Calculated properties

## Pd₂BiTe₃ in P3̄m1, I on the Te site, sublattice concentration 1/18
TM results
D(E) averaged from about 0.4 eV below to about 0.4 eV above EF: 0.504 states/eV per atom

## Cu₉SbAs₂S₁₂ in I4̄2m, Ge on the As site, sublattice concentration 1/4
r²SCAN+SOC results
remark: doubtful: it includes the strain energy of another functional's geometry
substitution energy: -1.24 eV

## ordered Mg₀.₅Hg₀.₅Se in I4̄2d, (110) facet, film 10.6 angstroms in thickness
TASK results
calculated VBM–CBM gap: 2.43 eV

## TiSn₃S₂Se₆ in P3m1
HSE06+D3(BJ) results
calculated maximum gap around the Fermi energy: 0.741 eV
calculated electronic gap between occupied and empty levels: 0.741 eV

## Mn3Al2B2 in Cmmm, (100) surface, 4.3 Å film
hybrid DFT (HSE06) results
magnetic moment per atom: 1.47 Bohr magnetons per atom

## Cr3AgO8 in P-1, Mn substituting for Cr (6-fold site), 1 in 9
PBEsol+DMFT results
largest persistent d-electron local moment in the paramagnet: 3.757 μ_B
largest instantaneous d-shell moment m_inst: 3.862 μ_B

## HgS in P42/mnm, (101) surface, 14.4 Å film
HSEsol+SOC results
remark: doubtful: it includes the strain energy of another functional's geometry
surface energy: 0.21 J m⁻²

## plutonium monoantimonide in Fm3̄m, (001) facet, film 15.3 angstroms in thickness
DFT (PBEsol) results
D(E) averaged from about 0.2 eV below to about 0.2 eV above EF: 4.818 states/eV per atom
spin polarization near the Fermi level: 97.45 %
highest spin magnetic moment among all atomic sites: 4.906 μ_B

## ZrTi₃Fe₂As₃ in Amm2
DFT (PBEsol) results
V/N: 14.6 Å^3/atom

## ErIr₂Si₂ in I4/mmm, Rh on the Ir site, 25% Rh doping
TASK results
D(E) averaged from about 0.4 eV below to about 0.4 eV above EF: 0.705 states/eV per atom
spin polarization near the Fermi level: -59.88 %
total spin magnetic moment of the cell: 5.49 μ_B
highest spin magnetic moment among all atomic sites: 2.689 μ_B

## BaHAt in P4/nmm, (100) facet, film 14.2 angstroms in thickness
hybrid DFT (HSE06) results
calculated smallest direct gap: 3.610 eV

## cadmium telluride in P4₂/mnm
DFT (PBEsol) results
lattice parameter a: 7.911 Å
c: 4.616 Å
crystallographic density Dx: 5.518 g/cc
⟨dNN⟩: 2.791 Å
mean Cd–neighbor distance (4 nearest neighbors): 2.819 Å
observed: CdTe (F-43m): density = 5.85 g/cm³ (300 K)

## Ba₃Pd₃GaSi₂Ge₆ in Fmm2
DFT (r2SCAN) results
D(E) averaged from about 0.4 eV below to about 0.4 eV above EF: 0.355 states/eV per atom
formation energy referenced to the I4mm phases of BaPdSiGe₂ and BaPdGaGe₂: -4.023 meV per atom

## Co₂ZnSi in P4/mmm
DFT (PBEsol) results
K0: 206 GPa

## Y2PdGa2 in C2/m
hybrid DFT (HSE06) results
calculated VBM–CBM gap: 0.00 eV

## InN in F-43m, Ni substituting for In, 6.25% Ni
DFT (PBEsol) results
total spin magnetic moment of the cell: 2.926 μ_B
highest spin magnetic moment among all atomic sites: 1.550 μ_B

## BaNbNiAs2 in I-4m2, neutral As vacancy, 25-atom cell
TASK results
D(E) averaged from about 0.4 eV below to about 0.4 eV above EF: 0.576 states/eV per atom

## Sr₄Cu₄SOSe₂F₄ in I4mm
DFT (r2SCAN) results
V/N: 16.8 Å^3/atom

## Ba₂Sr₄Bi₃O₂ in I4/mmm
DFT (PBEsol) results
D(E) averaged from about 0.4 eV below to about 0.4 eV above EF: 0.575 states/eV per atom

## Fe₂PtAl₃ in P4/mmm, (110) facet, film 8.2 angstroms in thickness
DFT (PBEsol) results
D(E) averaged from about 0.2 eV below to about 0.2 eV above EF: 0.683 states/eV per atom
spin polarization near the Fermi level: -48.82 %
highest spin magnetic moment among all atomic sites: 1.913 μ_B

## LaNi₂BiAs in P4/nmm
SevenNet-l3i5 (machine-learned potential) results
heat of formation: -0.64 eV/atom

## TiPdZn2 in F-43m, (110) surface, 10.8 Å film
DFT-LDA results
remark: doubtful: it includes the strain energy of another functional's geometry
surface energy: 1.85 J m⁻²

## V2Nb2C3Si in P3m1
r²SCAN+SOC results
heat of formation: -0.59 eV/atom

## TiV₃C₂P₂ in P3m1, As on the P site (next to 3 Ti and 3 V), sublattice concentration 1/8
TM results
remark: doubtful: it includes the strain energy of another functional's geometry
substitution energy: 0.56 eV

## ScAuSn in P63mc, (10-10) surface, 11.8 Å film
DFT (r2SCAN) results
work function: 4.60 eV

## ScNbCo₂ in P4/mmm
DFT (r2SCAN) results
magnetic moment per atom: 0.53 Bohr magnetons per atom

## eta-Ti₃N₂ in R3̄m
PET-MAD-S 1.6 (machine-learned potential) results
remark: without LO-TO splitting
ω_max(Γ): 544 cm-1

## Mg4Ag5Zn, (110) film, about 9 Å thick, with Al for the outermost Mg
DFT (r2SCAN) results
D(E) averaged from about 0.2 eV below to about 0.2 eV above EF: 0.320 states/eV per atom

## CeTi₂O₆ in P3̄1m, (112̄0) facet, film 5.1 angstroms in thickness
hybrid DFT (HSE06) results
EA: 4.35 eV

## LaZnPO in P4/nmm, (101) facet, film 3.6 angstroms in thickness
hybrid DFT (HSE06) results
surface energy: 0.67 J m⁻²

## ZnNbF₆ in P312, neutral native Nb interstitial, 24-atom supercell
DFT (PBEsol) results
D(E) averaged from about 0.4 eV below to about 0.4 eV above EF: 0.616 states/eV per atom

## YCuO₃ in Pbcm
DD-PBE0 results
calculated maximum gap around the Fermi energy: 2.461 eV
calculated electronic gap between occupied and empty levels: 2.461 eV